Calculated properties

CI3LiN2Sr2 (Fd-3m) | r2SCAN | K_0 37 GPa
Mg4Sc3S8 (C2/m) | r2SCAN | ρλ along the worst axis 69.2 ×10⁻¹⁶ Ω m²
AuIn2Te4 (P3m1) | r2SCAN+rVV10 | Fermi-level density of states 0.27 per eV per atom
NbTa6W5 (Immm) | r2SCAN | mean Bader charge on tantalum atoms 0.59 e | mean Bader charge on niobium atoms 0.32 e | mean Bader charge on tungsten atoms -0.77 e
Ca2Cu2Ge3 (Cmcm) | r2SCAN | perceptual lightness L* 71 | CIELAB a* -2 | color parameter b* -6 | chroma C* 6
Ba3Cu4Sb4 (C2/m) | r2SCAN+rVV10 (remark: metallic, and in good metals electrons carry most of the heat) | bulk/shear modulus ratio 1.71 | v_l 3.84 km s⁻¹ | shear-wave speed c_s 2.20 km s⁻¹ | average sound speed v_avg 2.44 km s⁻¹ | Debye temperature θ_D 244 K | glass limit of κ_lat 0.52 W m-1 K-1
CuAu6Al (Cmmm) | r2SCAN | Cu 3d PDOS per atom integrated over occupied states 9.8 | copper 3d band centre (filled states only, Fermi level at zero) -2.34 eV | Au 5d PDOS per atom integrated over occupied states 9.7 | gold 5d band centre (filled states only, Fermi level at zero) -4.78 eV | Al 3p PDOS per atom integrated over occupied states 2.6 | aluminum 3p band centre (filled states only, Fermi level at zero) -4.45 eV
Ce2Cs3Te6Th (C2/m) | r2SCAN+rVV10 | Fermi-level DOS including spin-orbit effects 0.78 per eV per atom